Compound & Symmetry & System & Functional & Remark & Result \\
\hline
Os2Al3 & I4/mmm & free-standing 0.75 nm diameter [100] nanowire, 10 atoms per repeat, as Al6Os4 & PBEsol on rescaled r²SCAN geometries & this method missed its lab check on elements' work functions & WF 4.32 eV \\
an adlayer of TiCp on Si/Ti-terminated Ti5Si3(0001) & - & 1.44 nm² cell & rev-vdW-DF2 & at best metastable in rev-vdW-DF2 & work function Φ at 4.9 nm⁻² 3.22 eV \\
cubic triniobium aluminide (Nb$_3$Al) & No. 223 & suspended (100)-oriented film, 0.72 nm in thickness,, 5-atomic-layer film, mixed Al–Nb termination at each surface & r²SCAN & this method missed its lab check on elements' work functions; magnetic here, unlike the bulk, perhaps spuriously & WF 4.20 eV \\
CoSi$_2$(111) (Si/Co/Si trilayer termination) + 12.8 Br/nm² (adsorbed on the bare surface) & - & surface area of 1.10 nm² per cell & RPBE//r²SCAN+rVV10 & a rebuilt layer, which a real surface needn't reach & work function (WF) 4.80 eV; shift in work function (ΔΦ) caused by the surface modification -0.25 eV \\
Br-adsorbed Nb(110) (θ = 3.3 Br/nm², initially adsorbate-free surface) & - & surface area of 0.92 nm² per cell & rev-vdW-DF2//r²SCAN+rVV10 & r2SCAN+rVV10 missed its lab check on level shifts & work function (WF) 4.35 eV; shift in work function (ΔΦ) caused by the surface modification -0.37 eV \\
OsSi & Pm-3m & free-standing 1.03 nm thick (100) film, 7 atomic layers, both faces Si-terminated & RPBE on rescaled r²SCAN geometries & this method missed its lab check on elements' work functions & WF 5.01 eV \\
orthorhombic nickel monosilicide (NiSi) & No. 62 & suspended (010)-oriented film, 3 nm in thickness,, thickness: 18 atomic layers, adsorbate: H (ordered, top side only), coverage: 3.5 atoms/nm² & RPBE on rescaled r²SCAN geometries & this method missed its lab check on elements' work functions & average work function of the top and bottom surfaces 4.63 eV \\
one Pb atom on free-standing monolayer 1H-NbS2 with two S vacancies, one in each face and as close as they can be & - & where it lands, in a periodic sheet of 46 atoms & rev-vdW-DF2 & - & work function on the side with the atom 5.69 eV \\